Relaxed structures from a DFT study of Al on Si's site near the interface of SiO2 on the polar faces of 4H-SiC

They can include metastable forms and reference structures, such as a clean host or a free molecule. Learned potentials proposed many of the starting structures, and made any amorphous part.

A periodic cell (AlC91H8O63Si119, net moment 1 μB), relaxed in r2SCAN:
282
Lattice="11.0972 0 0 -0.4268 11.089 0 -0.8096 0.6209 25.9901" pbc="T T T"
C 4.058 4.626 0.503
C 4.927 1.626 0.641
C 3.167 7.616 0.624
C 7.958 1.032 0.729
C 0.969 5.292 0.726
C 6.156 6.853 0.697
C 8.273 9.017 0.697
C 10.848 0.1 0.757
C 1.882 2.372 0.755
C 10.011 3.042 0.781
C 7.03 3.88 0.773
C 9.18 6.056 0.812
C 0.179 8.277 0.799
C 5.3 9.806 0.776
C 2.314 10.55 0.752
Si 3.622 2.889 1.231
Si 2.751 5.844 1.169
Si 6.592 2.165 1.341
Si 5.736 5.12 1.293
Si 4.874 8.075 1.329
Si 1.892 8.808 1.338
Si 7.03 10.311 1.265
Si 1.456 0.651 1.374
Si 0.602 3.569 1.381
Si 8.735 4.307 1.389
Si -0.229 6.575 1.435
Si 7.851 7.311 1.351
Si 9.98 9.488 1.374
Si 4.03 11.033 1.355
Si 9.63 1.353 1.488
C 2.748 5.833 3.123
C 6.589 2.14 3.228
C 3.616 2.889 3.159
C 5.727 5.102 3.193
C 7.873 7.308 3.234
C 4.874 8.062 3.212
C 1.901 8.795 3.227
C 7.031 10.301 3.185
C 4.03 11.026 3.234
C 1.465 0.657 3.255
C 9.6 1.375 3.323
C 0.615 3.599 3.26
C 8.733 4.344 3.262
C -0.225 6.56 3.289
C 9.996 9.508 3.256
Si 5.307 3.377 3.838
Si 2.337 4.116 3.819
Si 4.446 6.331 3.822
Si 1.494 7.062 3.849
Si 6.587 8.561 3.833
Si 6.167 0.418 3.854
Si 3.181 1.168 3.852
Si 0.207 1.885 3.917
Si 8.294 2.617 3.883
Si 10.441 4.833 3.896
Si 7.437 5.583 3.859
Si 9.578 7.791 3.894
Si 3.602 9.296 3.86
Si 0.615 10.015 3.877
Si 8.723 10.738 3.894
C 6.163 0.405 5.747
C 5.31 3.371 5.741
C 2.34 4.117 5.733
C 4.453 6.334 5.727
C 1.495 7.065 5.743
C 6.583 8.557 5.73
C 3.18 1.164 5.756
C 0.197 1.886 5.792
C 8.291 2.61 5.758
C 10.438 4.838 5.777
C 7.442 5.583 5.753
C 9.581 7.792 5.778
C 3.602 9.295 5.755
C 0.617 10.019 5.773
C 8.72 10.739 5.775
Si 1.478 0.658 6.401
Si 9.575 1.379 6.382
Si 6.58 2.124 6.372
Si 3.609 2.885 6.383
Si 0.636 3.619 6.383
Si 8.722 4.334 6.383
Si 5.729 5.102 6.363
Si 2.763 5.836 6.383
Si -0.212 6.568 6.39
Si 7.856 7.32 6.38
Si 4.879 8.06 6.37
Si 1.904 8.789 6.39
Si 10.006 9.517 6.402
Si 7.009 10.267 6.393
Si 4.032 11.016 6.386
C 8.707 4.255 8.241
C 5.73 5.105 8.25
C 7.801 7.378 8.241
C 1.477 0.664 8.293
C 9.58 1.362 8.258
C 6.562 2.11 8.258
C 3.61 2.88 8.285
C 0.641 3.621 8.265
C 2.774 5.832 8.284
C -0.137 6.591 8.252
C 4.867 8.063 8.268
C 1.908 8.803 8.284
C 10.008 9.519 8.288
C 7.005 10.285 8.287
C 4.028 11.015 8.285
Si 10.03 3.081 8.834
Si 6.989 3.835 8.821
Al 9.155 6.084 8.803
Si 7.867 0.912 8.906
Si 4.873 1.642 8.932
Si 1.906 2.397 8.922
Si 4.04 4.604 8.916
Si 1.063 5.348 8.909
Si 6.155 6.841 8.886
Si 3.18 7.565 8.916
Si 0.204 8.289 8.902
Si 8.282 9.041 8.901
Si 5.302 9.781 8.919
Si 2.33 10.52 8.915
Si -0.664 11.246 8.904
C 10.05 3.088 10.715
C 6.977 3.843 10.69
C 7.875 0.923 10.824
C 1.906 2.41 10.834
C 4.037 4.61 10.829
C 1.055 5.345 10.832
C 9.161 6.121 10.82
C 6.16 6.836 10.795
C 3.189 7.571 10.83
C 0.195 8.3 10.803
C 8.293 9.052 10.806
C 5.306 9.787 10.83
C 2.326 10.527 10.809
C -0.666 11.271 10.801
C 4.873 1.65 10.867
Si 8.722 4.328 11.046
Si 1.472 0.678 11.414
Si 9.588 1.416 11.441
Si 6.596 2.158 11.439
Si 5.766 5.1 11.39
Si -0.235 6.573 11.427
Si 7.864 7.321 11.415
Si 1.897 8.805 11.429
Si 10.013 9.545 11.404
Si 7.015 10.283 11.445
Si 3.599 2.904 11.502
Si 0.608 3.625 11.457
Si 2.767 5.848 11.463
Si 4.896 8.066 11.471
Si 4.018 11.001 11.483
C 8.757 4.415 12.815
C 1.476 0.689 13.275
C 5.815 5.094 13.273
C -0.267 6.56 13.336
C 7.892 7.304 13.317
C 1.882 8.812 13.307
C 10.016 9.574 13.279
C 7.018 10.297 13.338
C 9.586 1.468 13.424
C 6.621 2.193 13.374
C 0.569 3.637 13.415
C 2.788 5.871 13.374
C 4.918 8.07 13.421
C 4.02 10.994 13.409
C 3.586 2.931 13.472
Si 8.352 2.87 13.842
Si 7.62 5.48 13.792
Si 10.225 4.823 13.851
Si 4.555 6.313 13.935
Si 1.438 7.094 13.924
Si 9.598 7.838 13.874
Si 0.619 10.059 13.899
Si 8.727 10.791 13.938
Si 6.168 0.442 13.97
Si 3.164 1.159 13.973
Si 0.229 1.887 14.001
Si 5.35 3.427 13.968
Si 6.653 8.554 13.991
Si 3.557 9.232 14.047
Si 2.252 4.208 14.054
C 8.715 4.402 15.085
H 1.285 7.17 15.371
O 9.532 7.971 15.505
O 0.67 10.225 15.547
O 6.057 0.462 15.586
O 2.956 1.041 15.606
O 5.527 3.634 15.6
O 4.799 6.171 15.564
O 6.982 8.599 15.625
O 8.735 10.548 15.574
O 0.426 1.672 15.663
O 1.988 4.492 15.671
O 3.329 8.957 15.666
Si 1.531 0.558 16.235
H 8.67 4.379 16.175
Si 8.484 9.04 16.154
Si 5.19 4.919 16.53
H 10.4 1.757 17.107
Si 2.402 5.138 17.111
O 2.453 6.755 17.113
Si 3.082 8.256 17.125
Si 6.221 0.766 17.151
O 7.449 1.802 17.316
O 3.883 4.566 17.412
O 6.28 5.288 17.658
O 8.76 8.993 17.72
O 1.65 0.427 17.836
O 4.885 1.472 17.753
O 4.546 8.19 17.794
O 6.081 10.421 17.866
O 10.012 1.533 17.965
O 2.089 9.114 18.075
O 1.502 4.586 18.337
Si 8.605 2.169 18.388
O 8.731 3.794 18.497
Si 5.583 9.081 18.639
O 8.957 6.501 18.692
Si 8.396 8.005 18.945
Si 1.478 10.336 18.95
O 6.783 8.079 19.045
Si 4.559 2.227 19.155
O 2.996 2.611 19.29
Si 5.891 5.05 19.257
O 5.494 3.496 19.42
Si 8.713 5.093 19.473
Si 1.884 3.71 19.664
H 4.842 5.948 19.728
O 0.064 10.027 19.657
O 8.15 1.478 19.781
O 4.858 9.567 19.984
O 7.241 5.243 20.131
O 0.53 3 20.203
O 2.508 10.68 20.174
O 4.974 1.173 20.299
O 9.048 8.597 20.285
O 9.812 4.878 20.63
Si 4.061 10.775 20.678
Si 10.09 9.706 20.825
O 2.433 4.664 20.884
Si 8.663 1.182 21.281
Si -0.515 3.613 21.296
O 9.249 11.003 21.306
O 9.518 2.491 21.73
O 1.047 6.712 21.753
O -0.236 9.038 22.084
O 7.347 0.941 22.213
Si 1.649 5.263 22.18
O 4.519 10.673 22.228
O 0.408 4.232 22.497
Si 0.188 7.645 22.762
Si 5.623 11.527 23.074
O 9.961 6.798 23.203
O 2.53 5.526 23.511
O 5.22 1.573 23.836
O 8.835 4.455 24.095
O 1.135 7.917 24.052
O 4.088 3.696 24.215
O 9.766 2.025 24.314
O 5.081 5.98 24.311
O 3.933 8.171 24.267
O 6.673 8.24 24.275
O 2.389 10.109 24.331
O 8.707 10.367 24.328
O 6.162 10.649 24.305
O -0.003 11.227 24.327
O 2.617 1.574 24.36
Si 9.588 5.874 24.471
Si 3.675 5.174 24.609
Si 4.067 2.201 24.749
Si 5.32 7.504 24.82
Si 2.44 8.554 24.767
Si 7.314 9.663 24.835
Si 1.497 11.31 24.9
Si 9.631 11.617 24.884
Si 8.799 3.116 25.043
O 7.446 2.134 25.32
O -0.095 5.662 25.284
O 8.543 6.756 25.353
H 0.99 3.005 25.65
H 6.254 4.492 25.669
H -0.651 8.85 25.694
H 4.458 10.437 25.674

A periodic cell (AlC91H8O63Si119, charge -1), relaxed in r2SCAN:
282
Lattice="11.0972 0 0 -0.4268 11.089 0 -0.8096 0.6209 25.9901" pbc="T T T"
C 4.062 4.632 0.5
C 4.932 1.631 0.639
C 3.17 7.622 0.621
C 7.961 1.039 0.728
C 0.972 5.298 0.723
C 6.158 6.86 0.694
C 8.276 9.024 0.695
C 2.317 10.558 0.749
C 10.851 0.107 0.755
C 1.886 2.379 0.753
C 10.015 3.049 0.777
C 7.034 3.887 0.77
C 9.183 6.063 0.809
C 0.183 8.285 0.795
C 5.303 9.813 0.774
Si 3.626 2.895 1.233
Si 2.754 5.849 1.17
Si 6.596 2.172 1.344
Si 5.74 5.127 1.294
Si 4.877 8.082 1.329
Si 1.894 8.815 1.338
Si 7.033 10.319 1.267
Si 1.459 0.658 1.376
Si 0.606 3.576 1.383
Si 8.738 4.315 1.389
Si -0.225 6.581 1.434
Si 7.854 7.318 1.352
Si 9.983 9.495 1.375
Si 4.034 11.039 1.358
Si 9.633 1.361 1.49
C 2.753 5.839 3.117
C 6.593 2.148 3.225
C 3.62 2.895 3.157
C 5.73 5.109 3.19
C 7.876 7.316 3.229
C 4.876 8.069 3.207
C 1.905 8.804 3.221
C 7.034 10.311 3.181
C 4.034 11.033 3.233
C 1.468 0.665 3.253
C 9.604 1.382 3.32
C 0.619 3.606 3.257
C 8.736 4.352 3.257
C -0.22 6.568 3.283
C 10 9.516 3.252
Si 5.311 3.384 3.842
Si 2.341 4.123 3.822
Si 4.45 6.338 3.823
Si 1.5 7.07 3.848
Si 6.589 8.57 3.833
Si 6.171 0.426 3.858
Si 3.184 1.175 3.856
Si 0.21 1.892 3.92
Si 8.298 2.625 3.886
Si 10.445 4.841 3.898
Si 7.441 5.591 3.861
Si 9.582 7.799 3.894
Si 3.606 9.304 3.862
Si 0.618 10.022 3.88
Si 8.726 10.746 3.897
C 6.167 0.415 5.747
C 5.314 3.379 5.74
C 2.344 4.123 5.73
C 7.446 5.592 5.746
C 4.458 6.341 5.724
C 1.503 7.073 5.731
C 6.584 8.569 5.718
C 3.183 1.171 5.756
C 0.2 1.893 5.791
C 8.295 2.619 5.755
C 10.444 4.846 5.77
C 9.586 7.801 5.77
C 3.606 9.304 5.753
C 0.621 10.026 5.771
C 8.724 10.748 5.774
Si 1.48 0.665 6.406
Si 9.577 1.388 6.39
Si 6.587 2.134 6.38
Si 3.614 2.892 6.388
Si 0.638 3.628 6.387
Si 8.727 4.346 6.39
Si 5.737 5.11 6.367
Si 2.767 5.844 6.384
Si -0.203 6.577 6.388
Si 7.857 7.332 6.379
Si 4.885 8.067 6.372
Si 1.908 8.795 6.392
Si 10.009 9.522 6.405
Si 7.012 10.275 6.396
Si 4.036 11.024 6.391
C 8.714 4.271 8.231
C 5.736 5.111 8.246
C -0.128 6.6 8.226
C 7.801 7.389 8.216
C 1.479 0.669 8.293
C 9.583 1.372 8.26
C 6.569 2.12 8.261
C 3.613 2.885 8.286
C 0.644 3.627 8.262
C 2.778 5.836 8.281
C 4.871 8.069 8.266
C 1.912 8.809 8.281
C 10.011 9.526 8.286
C 7.009 10.294 8.287
C 4.032 11.023 8.286
Si 10.027 3.099 8.847
Si 7.006 3.849 8.835
Al 9.164 6.114 8.824
Si 7.871 0.92 8.915
Si 4.881 1.65 8.938
Si 1.906 2.404 8.925
Si 4.046 4.61 8.917
Si 1.059 5.358 8.905
Si 6.168 6.845 8.883
Si 3.185 7.569 8.915
Si 0.205 8.287 8.899
Si 8.282 9.04 8.899
Si 5.307 9.785 8.92
Si 2.333 10.524 8.917
Si -0.666 11.253 8.91
C 10.05 3.098 10.716
C 6.988 3.851 10.694
C 7.877 0.925 10.831
C 1.908 2.409 10.835
C 4.04 4.61 10.829
C 1.052 5.346 10.826
C 9.164 6.13 10.762
C 6.167 6.833 10.792
C 3.192 7.569 10.827
C 0.196 8.297 10.8
C 8.293 9.048 10.805
C 5.309 9.786 10.83
C 2.328 10.526 10.809
C -0.668 11.274 10.806
C 4.881 1.652 10.872
Si 8.738 4.375 11.116
Si 1.471 0.675 11.414
Si 5.776 5.095 11.391
Si -0.269 6.561 11.413
Si 7.892 7.294 11.404
Si 1.894 8.799 11.424
Si 10.012 9.539 11.401
Si 7.022 10.279 11.445
Si 9.587 1.431 11.454
Si 6.609 2.17 11.454
Si 3.602 2.903 11.5
Si 0.602 3.626 11.455
Si 2.761 5.844 11.457
Si 4.904 8.059 11.466
Si 4.022 10.999 11.481
C 8.735 4.321 12.847
C 1.476 0.676 13.277
C 5.815 5.08 13.281
C -0.277 6.534 13.332
C 7.893 7.275 13.316
C 1.879 8.797 13.305
C 10.015 9.555 13.279
C 7.019 10.279 13.341
C 9.584 1.45 13.443
C 6.618 2.174 13.396
C 0.565 3.625 13.421
C 2.784 5.859 13.37
C 4.917 8.056 13.419
C 4.019 10.98 13.409
C 3.582 2.92 13.469
Si 7.638 5.436 13.813
Si 8.354 2.872 13.904
Si 10.193 4.791 13.867
Si 4.554 6.298 13.93
Si 1.424 7.073 13.914
Si 9.594 7.811 13.869
Si 0.616 10.043 13.895
Si 8.73 10.777 13.939
Si 6.168 0.427 13.97
Si 3.163 1.147 13.967
Si 0.224 1.874 13.999
Si 5.347 3.412 13.968
Si 2.247 4.195 14.047
Si 6.66 8.527 13.983
Si 3.556 9.216 14.038
C 8.718 4.402 15.172
H 1.291 7.159 15.364
O 9.535 7.956 15.505
O 0.673 10.211 15.547
O 6.052 0.431 15.592
O 2.96 1.03 15.605
O 5.504 3.618 15.607
O 4.784 6.162 15.568
O 6.979 8.582 15.625
O 8.734 10.531 15.579
O 0.428 1.66 15.668
O 2.001 4.479 15.673
O 3.33 8.947 15.665
Si 8.483 9.021 16.145
Si 1.533 0.547 16.226
H 8.699 4.45 16.258
Si 5.184 4.91 16.527
Si 6.215 0.751 17.148
H 10.39 1.735 17.083
Si 2.404 5.13 17.107
O 2.448 6.746 17.124
Si 3.081 8.245 17.117
O 7.438 1.792 17.322
O 3.884 4.566 17.43
O 6.277 5.278 17.66
O 8.753 8.976 17.717
O 4.878 1.458 17.754
O 4.543 8.18 17.796
O 1.227 11.507 17.832
O 6.076 10.416 17.883
O 10.009 1.532 17.951
O 2.094 9.104 18.078
O 1.501 4.578 18.335
Si 8.601 2.156 18.382
O 8.723 3.777 18.526
Si 5.578 9.07 18.642
O 8.95 6.488 18.703
Si 8.391 7.996 18.943
Si 1.48 10.329 18.942
O 6.779 8.07 19.057
Si 4.556 2.216 19.152
O 2.993 2.6 19.296
Si 5.882 5.04 19.253
O 5.49 3.484 19.426
Si 8.701 5.083 19.486
Si 1.881 3.704 19.659
H 4.832 5.936 19.729
O 0.065 10.021 19.652
O 8.157 1.454 19.776
O 4.85 9.551 19.99
O 7.226 5.236 20.139
O 0.525 2.999 20.202
O 2.504 10.673 20.175
O 4.972 1.163 20.298
O 9.049 8.59 20.283
O 9.8 4.876 20.646
Si 4.057 10.765 20.677
Si 10.092 9.697 20.819
O 2.432 4.654 20.884
Si 8.665 1.171 21.277
Si -0.52 3.608 21.297
O 9.253 10.992 21.31
O 9.516 2.482 21.726
O 1.049 6.703 21.752
O -0.229 9.033 22.077
O 7.347 0.934 22.208
Si 1.65 5.254 22.179
O 4.518 10.668 22.229
O 0.407 4.224 22.498
Si 0.193 7.642 22.759
Si 5.622 11.525 23.07
O 9.963 6.799 23.2
O 2.531 5.518 23.51
O 5.22 1.575 23.829
O 1.143 7.917 24.045
O 8.838 4.459 24.091
O 4.1 3.7 24.215
O 9.768 2.031 24.312
O 5.08 5.989 24.305
O 3.936 8.18 24.263
O 6.675 8.248 24.271
O 2.385 10.114 24.327
O 8.708 10.376 24.325
O 6.163 10.654 24.303
O 0 11.237 24.324
O 2.622 1.579 24.357
Si 9.59 5.878 24.471
Si 3.678 5.177 24.61
Si 4.072 2.206 24.75
Si 5.321 7.511 24.82
Si 2.443 8.56 24.767
Si 7.317 9.669 24.836
Si 1.499 11.317 24.901
Si 9.634 11.624 24.885
Si 8.801 3.122 25.043
O 7.447 2.142 25.316
O -0.092 5.668 25.28
O 8.543 6.76 25.348
H 0.994 3.012 25.648
H 6.257 4.497 25.666
H -0.648 8.858 25.69
H 4.46 10.445 25.672

A periodic cell (AlC91H8O63Si119, charge +1), relaxed in r2SCAN:
282
Lattice="11.0972 0 0 -0.4268 11.089 0 -0.8096 0.6209 25.9901" pbc="T T T"
C 4.055 4.618 0.512
C 4.924 1.617 0.648
C 3.165 7.606 0.634
C 7.955 1.021 0.737
C 0.966 5.283 0.735
C 6.153 6.843 0.706
C 8.27 9.006 0.703
C 10.844 0.09 0.764
C 1.878 2.363 0.763
C 10.007 3.031 0.789
C 7.027 3.87 0.783
C 9.177 6.046 0.822
C 0.176 8.266 0.809
C 5.298 9.795 0.782
C 2.31 10.539 0.759
Si 3.618 2.88 1.234
Si 2.747 5.835 1.175
Si 6.589 2.155 1.346
Si 5.733 5.111 1.298
Si 4.872 8.065 1.335
Si 1.889 8.797 1.344
Si 7.027 10.299 1.268
Si 1.452 0.64 1.377
Si 0.598 3.56 1.387
Si 8.732 4.297 1.396
Si -0.232 6.564 1.444
Si 7.848 7.3 1.358
Si 9.976 9.476 1.378
Si 4.026 11.022 1.357
Si 9.627 1.343 1.494
C 2.743 5.823 3.134
C 6.587 2.128 3.237
C 3.612 2.878 3.166
C 5.724 5.091 3.204
C 7.87 7.295 3.246
C 4.872 8.05 3.222
C 1.897 8.782 3.237
C 7.027 10.286 3.193
C 4.026 11.013 3.24
C 1.461 0.646 3.262
C 9.595 1.363 3.332
C 0.61 3.589 3.271
C 8.729 4.333 3.274
C -0.23 6.548 3.302
C 9.993 9.494 3.265
Si 5.303 3.365 3.84
Si 2.333 4.105 3.822
Si 4.441 6.319 3.826
Si 6.586 8.545 3.842
Si 6.163 0.403 3.853
Si 3.177 1.156 3.851
Si 0.203 1.873 3.918
Si 8.291 2.608 3.889
Si 10.435 4.823 3.907
Si 7.434 5.572 3.868
Si 1.487 7.05 3.86
Si 9.574 7.778 3.903
Si 3.599 9.284 3.863
Si 0.611 10.003 3.88
Si 8.719 10.724 3.894
C 6.16 0.387 5.75
C 5.306 3.359 5.746
C 2.335 4.105 5.741
C 4.446 6.321 5.736
C 6.584 8.535 5.748
C 3.176 1.151 5.76
C 0.193 1.875 5.799
C 8.288 2.6 5.773
C 10.43 4.826 5.797
C 7.44 5.569 5.773
C 1.481 7.05 5.762
C 9.577 7.778 5.795
C 3.598 9.28 5.762
C 0.613 10.006 5.78
C 8.716 10.723 5.779
Si 1.474 0.645 6.397
Si 9.571 1.361 6.374
Si 6.573 2.106 6.363
Si 3.605 2.871 6.378
Si 0.633 3.607 6.384
Si 8.718 4.324 6.4
Si 5.722 5.09 6.363
Si 2.755 5.825 6.385
Si -0.226 6.554 6.416
Si 7.86 7.301 6.405
Si 4.876 8.045 6.373
Si 1.899 8.776 6.392
Si 10.003 9.503 6.403
Si 7.006 10.249 6.39
Si 4.027 11.001 6.382
C 1.474 0.651 8.295
C 9.577 1.336 8.253
C 6.552 2.084 8.253
C 3.606 2.868 8.285
C 0.639 3.609 8.273
C 8.699 4.229 8.289
C 5.721 5.094 8.257
C 2.763 5.822 8.291
C -0.17 6.571 8.296
C 7.818 7.343 8.286
C 4.865 8.049 8.276
C 1.901 8.789 8.29
C 10.006 9.504 8.295
C 7.002 10.264 8.289
C 4.021 10.999 8.287
Si 10.039 3.041 8.819
Si 6.959 3.804 8.804
Si 7.862 0.89 8.89
Si 4.862 1.624 8.922
Si 1.907 2.383 8.915
Si 4.027 4.593 8.91
Si 1.056 5.341 8.918
Al 9.145 6.047 8.908
Si 6.153 6.832 8.892
Si 3.177 7.555 8.918
Si 0.201 8.277 8.906
Si 8.281 9.027 8.902
Si 5.297 9.768 8.916
Si 2.325 10.507 8.912
Si -0.664 11.228 8.897
C 10.065 3.03 10.708
C 6.931 3.801 10.678
C 7.87 0.909 10.818
C 1.909 2.404 10.827
C 4.027 4.607 10.823
C 1.051 5.342 10.845
C 6.159 6.833 10.804
C 3.186 7.57 10.836
C 0.197 8.305 10.809
C 8.296 9.056 10.811
C 5.301 9.783 10.834
C 2.322 10.526 10.81
C -0.66 11.256 10.803
C 4.859 1.637 10.869
Si 8.679 4.165 10.941
C 9.144 6.039 11.091
Si 1.476 0.677 11.413
Si 9.586 1.377 11.416
Si 6.576 2.123 11.414
Si 0.62 3.615 11.442
Si 5.746 5.098 11.369
Si 1.902 8.811 11.436
Si 10.016 9.54 11.41
Si 7.006 10.276 11.445
Si 3.595 2.905 11.5
Si 2.768 5.851 11.468
Si -0.186 6.604 11.47
Si 7.836 7.366 11.452
Si 4.89 8.068 11.479
Si 4.01 10.993 11.483
C 8.921 5.085 12.409
C 5.824 5.105 13.236
C 1.476 0.712 13.274
C 1.895 8.845 13.313
C 10.023 9.596 13.284
C 7.011 10.321 13.341
C 9.585 1.474 13.422
C 6.615 2.199 13.362
C 0.563 3.654 13.379
C 2.801 5.891 13.379
C -0.205 6.636 13.38
C 7.871 7.391 13.351
C 4.917 8.091 13.43
C 4.016 11.01 13.411
C 3.589 2.951 13.476
Si 7.62 5.556 13.634
Si 10.256 4.896 13.686
Si 8.298 2.694 13.921
Si 4.569 6.331 13.93
Si 9.605 7.875 13.901
Si 0.627 10.083 13.907
Si 8.722 10.78 13.94
Si 6.152 0.434 13.973
Si 3.163 1.179 13.982
Si 0.241 1.913 14.003
Si 5.353 3.458 13.963
Si 1.483 7.141 13.963
Si 6.635 8.598 14.028
Si 2.248 4.236 14.053
Si 3.56 9.252 14.061
C 8.702 4.347 14.741
H 1.353 7.222 15.408
O 4.828 6.176 15.55
O 9.518 7.999 15.527
O 6.062 0.496 15.582
O 2.955 1.058 15.61
O 5.594 3.66 15.581
O 0.664 10.25 15.551
O 8.737 10.575 15.573
O 0.432 1.701 15.659
O 1.959 4.518 15.662
O 6.967 8.654 15.657
O 3.335 8.978 15.675
H 8.658 4.313 15.833
Si 1.531 0.577 16.248
Si 8.477 9.075 16.181
Si 5.208 4.929 16.527
Si 2.408 5.144 17.108
O 2.488 6.759 17.123
Si 3.092 8.271 17.14
Si 6.238 0.789 17.156
H 10.451 1.825 17.161
O 7.486 1.814 17.283
O 3.887 4.542 17.364
O 4.911 1.509 17.748
O 6.285 5.307 17.657
O 8.769 9.034 17.741
O 1.648 0.44 17.843
O 4.561 8.216 17.791
O 6.094 10.445 17.863
O 10.028 1.551 17.985
O 2.089 9.127 18.076
O 1.515 4.591 18.334
Si 8.616 2.194 18.389
O 8.738 3.822 18.456
Si 5.596 9.104 18.644
O 8.97 6.526 18.674
Si 8.408 8.025 18.956
O 6.794 8.097 19.04
Si 1.48 10.346 18.961
Si 4.572 2.248 19.161
O 3.009 2.628 19.287
Si 5.906 5.072 19.263
O 5.503 3.52 19.421
Si 8.732 5.112 19.452
Si 1.893 3.721 19.671
H 4.853 5.972 19.723
O 0.069 10.034 19.668
O 8.141 1.51 19.775
O 4.868 9.588 19.983
O 7.263 5.261 20.12
O 0.542 3.003 20.202
O 2.517 10.696 20.173
O 4.986 1.186 20.293
O 9.055 8.603 20.299
O 9.832 4.884 20.601
Si 4.068 10.792 20.683
Si -1.005 9.717 20.839
O 2.436 4.682 20.884
Si 8.659 1.2 21.279
Si -0.508 3.622 21.29
O 9.244 11.019 21.293
O 9.517 2.508 21.722
O 1.044 6.726 21.759
O -0.241 9.05 22.101
O 7.347 0.953 22.212
Si 1.65 5.278 22.183
O 4.521 10.688 22.231
O 0.408 4.244 22.493
Si 0.181 7.651 22.773
Si 5.628 11.534 23.081
O 9.957 6.797 23.211
O 2.529 5.534 23.516
O 5.226 1.577 23.849
O 8.835 4.449 24.104
O 1.126 7.915 24.066
O 4.07 3.689 24.219
O 9.761 2.015 24.316
O 5.081 5.968 24.322
O 3.93 8.158 24.276
O 6.67 8.232 24.282
O 2.391 10.1 24.339
O 8.707 10.355 24.334
O 6.166 10.645 24.304
O -0.005 11.219 24.334
O 2.616 1.562 24.367
Si 9.586 5.869 24.478
Si 3.67 5.17 24.613
Si 4.062 2.196 24.755
Si 5.318 7.494 24.827
Si 2.437 8.545 24.774
Si 7.313 9.653 24.838
Si 1.495 11.299 24.905
Si 9.628 11.608 24.888
Si 8.797 3.108 25.048
O 7.446 2.122 25.33
O -0.098 5.654 25.293
O 8.54 6.749 25.364
H 0.985 2.997 25.658
H 6.252 4.483 25.678
H -0.653 8.835 25.704
H 4.456 10.424 25.68
